| crystal | symmetry | system | functional | remark | result |
|---|---|---|---|---|---|
| diamond cubic elemental silicon | Fd3̄m | C–vacancy complex (C_Si–Vac_Si), charge -1, spin 1/2, about Cs symmetry, nucleus: Si with 4 Si at 2.35 to 2.36 Å, 5.88 Å from the atom with the most spin | PBEsol on HSE06 geometries | - | net unpaired spin inside the atomic Voronoi polyhedron 0.016 electrons |
| gas-phase reaction Ta(iBu)Cl4 → TaCl4 + iBu | - | - | PBE0-D3(BJ) | - | bond dissociation energy at 298 K (as an enthalpy) 211.7 kJ/mol; reaction entropy change at 298 K, 1 bar 195 J/(mol K) |
| organosilicate glass (SiCOH) with 25% of the bridging O atoms replaced by CH₂ (Si₃₂C₁₆O₄₈H₃₂ supercell) | - | reaction Si-O + NH3 → Si-NH2 + H-O of one molecule with one Si-O bond, representative scissile bond of 1.64 Å, attacked Si center bearing 2 O and 2 C, departing O 2-fold coordinated by Si with a bond angle of 131° | r2SCAN on r2SCAN+rVV10 geometries | not checked against measurements; the glass is a bond-switching model | energy of the pre-reaction complex relative to the gas-phase molecule and the bare glass -0.07 eV |
| wurtzite ZnO | P63mc | vanadium (V, which isn't a vacancy) on Zn's site, with the pure elements as reservoirs | rev-vdW-DF2 with HSE06 band edges | an unsure finite-size correction; not checked against measurements | ΔHf (EF = E_VBM + Eg/2) -2.69 eV; favored charge state for the Fermi level at the gap center 3 e |
| monoclinic hafnium zirconate | Pc | Ge atom occupying a Hf lattice site (Ge_Hf), polar orthorhombic phase, Hf and Zr in alternate (001) planes, charge +1, spin 1/2, about C1 symmetry, nucleus: O with 1 Ge at 1.89 Å, 1 Zr at 2.39 Å and 1 Hf at 2.60 Å, with the most spin | DFT-HSE06 | - | Np↑ − Np↓ in the atom's PAW sphere 0.583 electrons |
| isolated neutral He–Mo diatomic system | - | ΔE = E_pair − ΣE_atom, lowest electronic state identified | scalar-relativistic Hartree-Fock | not checked against measurements | potential energy of interaction with the atoms 1.3 Å apart 6.758 eV; potential energy of interaction with the atoms 1.4 Å apart 4.630 eV; potential energy of interaction with the atoms 1.5 Å apart 3.225 eV; potential energy of interaction with the atoms 1.6 Å apart 2.296 eV; potential energy of interaction with the atoms 1.8 Å apart 1.258 eV; potential energy of interaction with the atoms 2 Å apart 0.761 eV |
| atomic Cl adsorbed on Al-terminated θ-CuAl2(001) precovered with 5.5 Cl per nm² | - | 1.46 nm² surface supercell | rev-vdW-DF2 | this method missed its lab check on clean surfaces | chemisorption or physisorption energy (negative if bound) -3.43 eV; change in adsorption energy relative to the clean surface (positive = weaker binding) 0.47 eV |
| amorphous multicomponent oxide with In, Ga and Zn cations in a mole ratio of 1:2:1 | - | Zn atom (bonded to 5 O; 3.97 Å from the defect) at interstitial H (charge -1; as a hydroxyl; nearest metals Ga at 2.5 Å, Ga at 2.6 Å, Ga at 2.6 Å, Ga at 2.6 Å and In at 2.6 Å) | HSE06 on r2SCAN geometries | such values missed their lab check; a learned potential made the glass; metals trap two of the electrons, and in HSE06 such forms are almost never as stable as charge +1 | ⁶⁷Zn NQCC (C_Q) 21.7 MHz |
| freestanding HfO₂ membrane with (110) faces and 5 cation layers, derived from the polar oIII polymorph (Pca2_1) | - | polar axis along c, clean surfaces | one-shot HSE06 on r2SCAN+rVV10 orbitals and geometries | not checked against measurements; the k-mesh can miss a band edge | electron affinity χ referenced to the bulk CBM on the side with the higher vacuum level 0.83 eV; electron affinity measured from the bulk EC to the lower of the two surface vacuum levels 0.73 eV |
| fluorinated anatase TiO₂ (101) slab with 10.3 F atoms per square nanometre | - | reaction Ti* + 4 F* + Hacac(g) → Ti vacancy + TiF3(acac)(g) + HF(g) at a top Ti atom (originally bonded to 4 O and 2 F), surface unit cell of 1.16 nm² | HSE06-D3(BJ)//r2SCAN+rVV10 | r2SCAN+rVV10 missed its lab check on which materials etch | ΔE_overall per atom removed 3.61 eV |
| amorphous In-Zn oxide (In:Zn = 1:3) | - | O atom (bonded to 1 In and 3 Zn at 1.89 to 2.22 Å), defect-free, quenched sample 2 | r2SCAN with semicore states | such values missed their lab check; a learned potential made the glass | NQCC C_Q for ¹⁷O 1.70 MHz |
| elementary step CH₃OH* → CH₃O* + H* on EtCp-covered Ru(0001) (1.9 EtCp nm⁻²) | - | 1.59 nm² surface supercell | rev-vdW-DF2 | not checked against measurements | ΔE_rxn (species adsorbed separately) -0.74 eV |
| solid Ir(C5Me5)(C6H6) | - | 4 formula units per primitive cell of the P1̄ molecular crystal | rev-vdW-DF2 | this method missed its lab check on differences between like compounds; this functional's sublimation energies depend on the pseudopotentials | electronic sublimation energy (no vibrational corrections) 100.2 kJ/mol; molar enthalpy of sublimation at T = 298 K, taken as the electronic sublimation energy minus 2RT 95.3 kJ/mol; E(unrelaxed isolated molecule) − E(crystal per molecule) 106.4 kJ/mol; single-molecule energy change on optimisation in vacuo from the solid-state geometry -6.2 kJ/mol |
| BN | F-43m | Zn on B's site, charge +1, 2 unpaired electrons | DFT-r2SCAN | rough, as its spin state depends on the k-points | Zn displacement from the ideal lattice site 0.02 Å |
| B₂H₆/a-InGaZnO₄ with 6.9 surface OH groups per nm² | - | molecular adsorbate, areal density 0.86 nm⁻² | r2SCAN+rVV10 | one small patch, and a learned potential made the glass; the surface is metastable, as it has a lower form; at best metastable, as a reacted form is lower in r2SCAN+rVV10 | net Bader charge of the adsorbate 0.02 e; vacuum level shift ΔE_vac due to adsorption 0.03 eV |
| dissociation of adsorbed C₂H₂ into adsorbed CHC and H on the Ni/Si-terminated NiSi(111) surface | - | - | rev-vdW-DF2 | this method missed its lab check | transition-state energy relative to the adsorbed reactant 1.86 eV; transition-state energy relative to the gas-phase reactant -0.96 eV |